* clean Ir(111) surface, surface Ir atom (bonded to H and 9 Ir; level with the adsorbate-free surface's top heavy atom; one of 2 alike) beside reacted Si2H6 (split into H2Si2 (on Ir) and 4 × H (on Ir)), adsorbed at a surface density of 0.98 × 10¹⁴ per cm²: RPBE ΔSCF on r2SCAN+rVV10 geometries (remark: its lab check passed, but had no case like this; other products may be lower) Ir 4f7/2 binding energy (referenced to the Fermi level, calibrated to one measured line) 60.35 eV, Ir 4f7/2 CLS relative to the substrate component -0.46 eV